Ta(110) with 7.3×10¹⁴ cm⁻² F adsorbed on the terrace, etch step *TaF3 + *F → TaF4(g) (the Ta is an adatom, and takes F from the terrace), lateral cell area of 1.23 nm²; r²SCAN+rVV10 (remark: not checked against measurements); activation energy referenced to the starting configuration of the path 0.40 eV; reverse barrier from the adsorbed products 0.44 eV
SiO₂(101) (α-cristobalite, 4.9 single silanols/nm²), reaction Sn-O-H* + SiH(NMe2)3 → Sn-O-SiH(NMe2)2* + HNMe2 (next cycle's ligand exchange; following O-H* + SnCl4 → O-SnCl3* + HCl and then O-SnCl3* + H2O → O-SnCl2(OH)* + HCl and then O-SnCl2(OH)* + H2O → O-SnCl(OH)2* + HCl and then O-SnCl(OH)2* + H2O → O-Sn(OH)3* + HCl; the grafted Sn is bonded to one O and one OH of the surface), periodic cell with a 1.63 nm² cross section; rev-vdW-DF2//r²SCAN+rVV10 (remark: r2SCAN+rVV10 missed its lab check on barriers; a lower path may exist; the barrier may be largely the molecule's release from another site; the starting surface has a lower form); barrier height ΔE‡ referenced to the adsorbed reactant state 0.53 eV; TS energy relative to isolated reactants -0.51 eV; reverse barrier from the adsorbed products 1.45 eV; overall barrier height including desorption, max(Ej − Ei) over all states i and later states j 0.70 eV
pristine tetragonal SrTiO₃(001) with TiO₂ termination, etch step CCl4(g) → CCl3 (on 2 Ti) + Cl (on 1 Ti), where the CCl3 is held only through its Cl, with no bond from its C to the surface (CCl4 breaking its C-Cl bond), lateral cell area of 1.21 nm²; HSE06-D3(BJ)//r²SCAN+rVV10 (remark: not checked against measurements; a spin crossing wasn't calculated; its electronic state is in doubt; the saddle may be that of another motion); intrinsic barrier from the adsorbed state 1.76 eV; transition state energy with respect to the separated reactants 0.94 eV; reverse barrier 0.11 eV; Ea,overall (largest rise from any state to a later one) 1.76 eV
bare Ge(100), with buckled dimers (p(2×2)), reaction Ti(NMe2)4 → Ti(NMe2)3* + NMe2* (dissociative adsorption), 1.28 nm² cell; RPBE//r²SCAN+rVV10 (remark: r2SCAN+rVV10 missed its lab check on barriers; a higher saddle may lie on the way; a more strongly bound state lies off this path; the saddle covers only a later part of the step); forward reaction barrier from the adsorbed state 0.15 eV; Ea,overall (largest energy increase from any state to a later one) 0.69 eV
HfSiO₄ glass, reaction Si-O + HCl → Si-Cl + H-O of one molecule with one Si-O bond, attack on Si bonded to 4 O, cleaving one typical 1.62 Å bond to O that bridges 2 Si at 138°; r²SCAN+rVV10 (remark: barely checked against measurements; a learned potential made the glass; other bonds change too; probably about 0.2 eV too low, to judge by coupled cluster on molecules; the search is unsure in glasses with a metal; includes the molecule's move from another atom, where it may react more easily; the attacked bond doesn't fully break); ΔE‡ relative to the molecule's lowest minimum beside the bond 0.90 eV
otherwise clean Si₀.₅Ge₀.₅(001)-(2×1) strained to the Si lattice constant (−2.0%), reaction SiHCl2* → SiHCl* + Cl* (decomposition of an adsorbed fragment; the group's Cl moves to a surface Si atom that is three or more bonds from its site, and its Si atom bonds to a surface Si atom that is two bonds from its site) at the two atoms of one dimer (Si-SiHCl2 and Si-H), 2.36 nm² slab cell; HSE06-D3(BJ)//r²SCAN+rVV10 (remark: r2SCAN+rVV10 missed its lab check on barriers; a state with two lone dangling bonds may have a lower, spin-polarized form; one random arrangement of the alloy); reaction barrier 0.65 eV; reverse barrier 1.11 eV
BSG (Si₃₀B₈O₇₂, B:Si = 4:15), reaction Si-O + HCl → Si-Cl + H-O of one molecule with one Si-O bond, for the bond that gave the lowest TS in the search; r²SCAN on r²SCAN+rVV10 geometries (remark: barely checked against measurements; the glass is a bond-switching model; probably about 0.2 eV too low, to judge by coupled cluster on molecules); ΔE‡ relative to the molecule's lowest minimum beside the bond 1.09 eV
clean Pt(111), reaction Br* + H* → HBr (ligand's removal by adsorbed hydrogen; following HBr → Br* + H*), 1.07 nm² slab cell; r²SCAN+rVV10 (remark: not checked against measurements; its electronic state is in doubt; the products lie above the transition state; the saddle covers only part of the step; the saddle may be that of another motion); reaction barrier 0.17 eV; energetic span δE, max(Ej − Ei) with state j after state i, desorption included 1.81 eV
ZrO₂ glass, reaction Zr-O + HBr → Zr-Br + H-O of one molecule with one Zr-O bond, one scissile bond of 1.96 Å selected for a low-lying transition state, with 6 O around the target Zr and 2 Zr around the leaving O, whose other bond is at 146° to it; r²SCAN on r²SCAN+rVV10 geometries (remark: barely checked against measurements; a learned potential made the glass; other bonds change too; probably about 0.2 eV too low, to judge by coupled cluster on molecules; the search is unsure in glasses with a metal; next to no barrier is left with zero-point energy); ΔE‡ relative to the molecule's lowest minimum beside the bond 0.05 eV
(100) surface of LiF, ligand transfer F* + Hacac → acac* + HF, which hands acac to a top Li atom (originally bonded to 5 F), lateral cell area of 1.18 nm²; r²SCAN+rVV10 (remark: this method missed its lab check on barriers; a higher saddle may lie on the way; a lower path may exist; the barrier may be largely the molecule's release from another site; the saddle may be that of another motion); intrinsic barrier from the adsorbed state 2.14 eV; transition state energy with respect to the separated reactants 1.47 eV
amorphous Si₃N₄ slab bearing 4.3 NH₂ and 4.3 NH per square nanometer of surface, etch step (*N)2(*NH)SiF + HCl(g) → (*N)2SiClF···*NH2 (HCl adding across the Si-N back bond (to *NH)), Si bound before reaction to one F (1.61 Å) and three N (1.70, 1.78 and 1.82 Å), 1.16 nm² in-plane cell; HSE06-D3(BJ)//r²SCAN+rVV10 (remark: r2SCAN+rVV10 missed its lab check on barriers; a barrierless path may exist; a higher saddle may lie on the way; a proton is already shared or passed in the adsorbed state; its edge-sharing tetrahedra may be unusually reactive; one patch of a glass that a learned potential made; one site of one small amorphous model; other bonds change too; the surface is metastable, as it has a lower form); ΔE‡ relative to the adsorbed reactants 1.40 eV
otherwise H-covered 3C-SiC(001)-2×1, reaction CH3* + H* → CH4(g) (recombinative desorption) at the two atoms of one dimer (Si-CH3 and Si-H), 1.52 nm² cell; HSE06-D3(BJ)//r²SCAN+rVV10 (remark: r2SCAN+rVV10 missed its lab check on barriers; a higher saddle may lie on the way; other bonds change too); reaction barrier 3.63 eV; reverse barrier from the adsorbed products 0.89 eV
clean (001) facet of m-HfO₂, etch step *HfCl + HCl(g) → *HfCl-Cl + H (on 1 O), where Cl is shared with Hf (HCl splitting its H-Cl bond; once the site has reacted with 1 HCl), lateral cell area of 1.06 nm²; ωB97M-V//r²SCAN+rVV10 (remark: not checked against measurements; the surface is metastable, as it has a lower form); intrinsic barrier from the adsorbed state 0.13 eV; transition state energy with respect to the separated reactants -0.17 eV; reverse barrier 1.00 eV; Ea,overall (largest rise from any state to a later one) 0.13 eV
Si(100)-(2×1):H (one H per dimer atom), reaction Si-H* + Al(NMe2)3 → Si-Al(NMe2)2* + HNMe2 (ligand exchange on a hydrogen-ended surface), periodic cell with a 1.18 nm² cross section; RPBE//r²SCAN+rVV10 (remark: not checked against measurements); barrier height ΔE‡ referenced to the adsorbed reactant state 0.77 eV; TS energy relative to isolated reactants 1.27 eV; reverse barrier from the adsorbed products 1.27 eV; overall barrier height including desorption, max(Ej − Ei) over all states i and later states j 1.27 eV
θ-phase TaN(0001) with one monolayer of NH occupying the lattice sites of the next N layer, reaction N-H* + Hf(NMe2)4 → N-Hf(NMe2)3* + HNMe2 (first ligand exchange), 0.89 nm² slab cell; RPBE//r²SCAN+rVV10 (remark: r2SCAN+rVV10 missed its lab check on barriers; a higher saddle may lie on the way; crowded by its periodic images; its electronic state is in doubt); forward reaction barrier from the adsorbed state 2.23 eV; ETS relative to separated reactants 3.11 eV; reverse barrier from the adsorbed products 0.34 eV
(0001) surface of LaF₃, ligand transfer F* + Al(NMe2)3 → NMe2* + AlF(NMe2)2, which hands NMe2 to a top La atom (originally bonded to 9 F), lateral cell area of 1.33 nm²; RPBE//r²SCAN+rVV10 (remark: r2SCAN+rVV10 missed its lab check on barriers; a lower path may exist; no saddle was found; the barrier may be largely the molecule's release from another site); intrinsic barrier from the adsorbed state 1.06 eV; highest overall barrier between any state and a later state, with the desorption step counted 1.39 eV
OH-covered bixbyite In₂O₃(111), bridging OH site density 3.4 per nm², reaction O-H* + SnI4 → O-SnI3* + HI (first ligand exchange), 1.78 nm² slab cell; rev-vdW-DF2//r²SCAN+rVV10 (remark: r2SCAN+rVV10 missed its lab check on barriers; a lower path may exist; the saddle may be that of another motion); forward reaction barrier from the adsorbed state 1.34 eV; ETS relative to separated reactants 0.07 eV; reverse activation barrier with an intermediate as starting state 0.29 eV; energetic span δE, max(Ej − Ei) with state j after state i, desorption included 1.53 eV
otherwise bare GaN(101̄0), reaction Cl* + H* → HCl(g) (recombinative desorption) at two top atoms that face each other across a trough (Ga-Cl and N-H), 1.32 nm² slab cell; ωB97M-V//r²SCAN+rVV10 (remark: r2SCAN+rVV10 missed its lab check on barriers; no saddle was found); reaction barrier 2.91 eV
a-Ta₂O₅ with 4.7 OH/nm², reaction O-H* + O-Hf(NMe2)3* → (O)2Hf(NMe2)2* + HNMe2 (later ligand exchange; following O-H* + Hf(NMe2)4 → O-Hf(NMe2)3* + HNMe2; the grafted Hf is bonded to one O and one OH of the surface), 1.27 nm² slab cell; rev-vdW-DF2//r²SCAN+rVV10 (remark: r2SCAN+rVV10 missed its lab check on barriers; one patch of a glass that a learned potential made; the starting surface has a lower form); reaction barrier referenced to the starting point of the path 0.74 eV; reverse barrier from the adsorbed products 1.20 eV
amorphous CaMgSi2O6, reaction Ca-O + NH3 → Ca-NH2 + H-O of one molecule with one Ca-O bond, at one 2.41 Å bond picked as typical, with the attacked Ca bonded to 7 O, and the leaving O to 1 Si and 3 Ca at angles of 98°, 101° and 161° to the bond; rev-vdW-DF2 on r²SCAN+rVV10 geometries (remark: barely checked against measurements; a learned potential made the glass; other bonds change too; probably about 0.2 eV too low, to judge by coupled cluster on molecules; the search is unsure in glasses with a metal; the attacked bond doesn't fully break); ΔE‡ relative to the molecule's lowest minimum beside the bond 1.36 eV
otherwise clean InAs(110), reaction C2H5* → H* + C2H4(g) (β-hydride elimination; the group's β H atom goes to a surface As atom that is three or more bonds from its site) at two bonded surface atoms (In-C2H5 and bare As), 1.57 nm² cell; HSE06-D3(BJ)//r²SCAN+rVV10 (remark: not checked against measurements); reaction barrier referenced to the starting point of the path 1.43 eV; reverse barrier from the adsorbed products 0.88 eV
H-terminated diamond(100)-(2×1), one H per dimer atom, etch step (*C)2(*CH)CH + HCl(g) → (*C)2CHCl + *CH2 (HCl breaking the C-C dimer bond), periodic slab with a lateral area of 1.01 nm²; rev-vdW-DF2//r²SCAN+rVV10 (remark: r2SCAN+rVV10 missed its lab check on barriers; a higher saddle may lie on the way; the saddle covers only a later part of the step); ΔE‡ relative to the adsorbed reactants 1.91 eV; TS energy relative to isolated reactants 1.77 eV; overall activation barrier ΔE‡ (largest uphill difference between any state and a subsequent one) 1.91 eV
H-covered diamond (110) surface, reaction Cl(g) + H* → HCl(g) (abstraction by a radical) at a surface C atom, 1.07 nm² slab cell; r²SCAN+rVV10 (remark: this method missed its lab check on barriers; no saddle was found; the surface has already gained unpaired spins); forward reaction barrier from the adsorbed state 0.87 eV
hydroxylated hexagonal-phase La₂O₃ (0001) (OH coverage = 10.0 nm⁻²), reaction O-H* + O-Ti(NMe2)3* → (O)2Ti(NMe2)2* + HNMe2 (later ligand exchange; following O-H* + Ti(NMe2)4 → O-Ti(NMe2)3* + HNMe2; the grafted Ti is bonded to one O and one OH of the surface), 1.20 nm² slab cell; r²SCAN+rVV10 (remark: this method missed its lab check on barriers); reaction barrier 0.18 eV; reverse barrier from the adsorbed products 0.12 eV